## Al1 Ni5 S1 Se1 (space group Cmcm)
SevenNet-l3i5 (machine-learned potential) results
remark: doubtful: it includes the strain energy of another functional's geometry
enthalpy of mixing ΔH_mix from the I4/mmm end members Ni5AlSe2 and Ni5AlS2: 1.495 meV per atom